According to r2SCAN+rVV10, Li2SnTeO6 (R3) has a calculated density of 5.79 g/cc, an energy relative to the most stable decomposition products of 13 meV/atom and a cohesive energy E_c of 4.41 eV atom⁻¹.